Calculated properties

anti-Ruddlesden-Popper Ca4Sb2O (space group I4/mmm) was studied in diffusion Monte Carlo on cohesion (with LDA's fixed nodes), where its E_coh (DMC) equals 3.98 eV/atom.

Sb1 Sc3 Se6 (space group C2/m) was studied in diffusion Monte Carlo on cohesion (with LDA's fixed nodes), where its E_coh (DMC) equals 4.45 eV/atom.